Computed values

crystal & system & functional & remark & energy to split into adsorbed clusters of 2 and 2 atoms [eV] \\
\hline
adsorbed tungsten cluster of 4 atoms on clean monoclinic WO$_3$(001) & lowest form found, unreacted with the surface & rev-vdW-DF2 & the same calculation in r2SCAN+rVV10 missed its lab check; may include a change of the surface itself; an atom lies within the surface; includes a change of depth between the clusters; rests on an intact structure that is metastable against reacting with the surface & 0.31 \\